crystal & space group & case & method & remark & result \\
\hline
barium zirconium oxide (BaZrO₃) & Pm3̄m, no. 221 & (110)-oriented surface, cubic perovskite structure, 17.8 Å slab, with a stepped cut in a cell of 5.95 × 8.41 Å & r2SCAN & may be a surface state & ionization energy from the highest occupied level 6.19 eV \\
CeO2 & Fm-3m & (110) surface, fluorite-type structure, 15.4 Å slab, with a stepped cut in a cell of 3.85 × 10.88 Å & r2SCAN & may depend on the slab's thickness; may be a surface state & ionization energy from the highest occupied level 5.79 eV \\
scandium(III) nitride (ScN) & Fm3̄m, no. 225 & (110)-oriented surface, relaxed 1×1 slab, Sc–N-terminated on both sides, thickness 15.9 Å, interlayer spacing 1.59 Å at the cleavage plane & r2SCAN & may be a surface state & ionization energy from the highest occupied level 3.39 eV \\
InP & F-43m & (111) surface, 20.5 Å slab, with a stepped cut in a cell of 8.35 × 8.35 Å at 60° & r2SCAN & may depend on the slab's thickness; may be a surface state & IP (minimum of 2 distinct values) 4.61 eV; larger of the 2 distinct ionization energies 4.74 eV \\